DFT results

compound & space group & method & result \\
\hline
inverse perovskite Tm3InN & - & r2SCAN meta-GGA & NN Tm–N separation 2.35 Å; NN Tm–In separation 3.32 Å \\
BaAl3Ge3 & No. 223 & r2SCAN meta-GGA & theoretical band gap 0.0 eV \\
KLiS5 & P-1 & r²SCAN+rVV10 & formation energy -0.6 eV per atom \\
LiBi2MnO6 & No. 146 & r²SCAN+U shifted to the HSE06 gap & no(589 nm) 3.00; refractive index nc at 589 nm 2.49 \\
LaNi2Al10 & No. 63 & r2SCAN meta-GGA & width of the photon-energy range with hyperbolic dispersion 0.00 eV; mean ε2 over 800–2500 nm (interband only, no Drude term) 67 \\
MoCoIr2 & No. 38 & r2SCAN meta-GGA & NN Co–Ir separation 2.62 Å; NN Mo–Ir separation 2.62 Å; nearest-neighbour Ir–Ir distance 2.65 Å \\
La2Pt4CuGa3 & No. 115 & r2SCAN meta-GGA & volume 19 Å³ per atom \\
Ca8Mg2Pd & C2/m & r2SCAN meta-GGA & color coordinate L* 86; color coordinate a* -3; b* value 18; CIELAB chroma C* 18 \\
Sr3Ag3Al8 & No. 71 & r2SCAN meta-GGA & unscreened free-electron (Drude) plasma energy 3.79 eV; minimum unscreened plasma energy over polarizations 3.43 eV; energy of the lowest-lying plasmon 12.49 eV; plasmonic quality factor −ε1/ε2 at 633 nm 0.06; solar absorptance αs (opaque) 40 %; visible light transmittance of a 10 nm film 18 % \\
HfTiMoO6 & P42nm & r²SCAN+U & mean Bader effective charge QB of Hf 2.74 e; mean Bader effective charge QB of Ti 2.43 e; mean Bader effective charge QB of Mo 2.41 e; mean Bader effective charge QB of O -1.26 e \\
Ti4GeSbN2 & P-6m2 & r2SCAN meta-GGA & theoretical SOC-corrected band gap 0.00 eV \\
CoMnCrO4 & No. 74 & r²SCAN+U & average electron effective mass 1.10 m_0 \\
aluminium fluoride & No. 204 & r2SCAN meta-GGA & splitting of the top two valence bands 0.00 eV \\
Al2MoO6 & No. 136 & r2SCAN meta-GGA & average electron effective mass 1.10 m_0 \\
Zr4PtN2 & No. 63 & r2SCAN meta-GGA & principal EFG component Vzz at the N site 0.39 ×10²¹ V/m²; N-site field-gradient asymmetry parameter 0.36; N quadrupolar coupling constant CQ (absolute value) 0.194 MHz; position of the highest-frequency peak in the nitrogen NQR spectrum 0.163 MHz \\
Zr4InSn & No. 124 & r2SCAN meta-GGA & principal EFG component Vzz at the Zr site 5.01 ×10²¹ V/m²; Zr-site field-gradient asymmetry parameter 0.59; Zr quadrupolar coupling constant CQ (absolute value) 21.3 MHz; position of the highest-frequency peak in the zirconium NQR spectrum 6.03 MHz; principal EFG component Vzz at the In site 10.6 ×10²¹ V/m²; In-site field-gradient asymmetry parameter 0.00 \\